DFT results

Y3Mg3PdCu2 in P-62m | DFT-r2SCAN | mean Bader atomic volume of yttrium: 18.2 Å^3 | mean Bader atomic volume of magnesium: 8.7 Å^3 | mean Bader atomic volume of palladium: 42.9 Å^3 | mean Bader atomic volume of copper: 35.1 Å^3
ScRuSi2 in Pnma | DFT-r2SCAN | mean Bader atomic volume of scandium: 10.4 Å^3 | mean Bader atomic volume of ruthenium: 19.2 Å^3 | mean Bader atomic volume of silicon: 16.1 Å^3